We ran PBEsol+U on tetragonal HgTl₂SiSe₄ (space group I4̄2m, No. 121) (remark: doubtful: the gap is so narrow that the bands may be crossed or inverted) and found that its calculated band gap is 0.04 eV.